When amorphous Si61Y39 oxynitride with 17% N is calculated with r2SCAN+rVV10 (remark: a learned potential made the glass), the κ_min (Cahill-Pohl, 300 K) is 1.1 W/mK, the high-temperature amorphous limit of thermal conductivity (Cahill–Pohl) is 1.3 W/mK, the longitudinal sound velocity is 5.99 km s⁻¹ and the transverse elastic wave velocity is 3.32 km s⁻¹. We ran r²SCAN on H in an interstitial position in amorphous Si40N40O20 (site-averaged, EF at the VBM, chemical potential referenced to molecular H2) (remark: the same calculation in HSE06 failed its lab check in oxides; a learned potential made the glass) and found that its ΔEf (charge state +1) is -1.50 eV, its ΔEf (charge state 0) is 1.05 eV and its ΔEf (charge state -1) is 2.56 eV.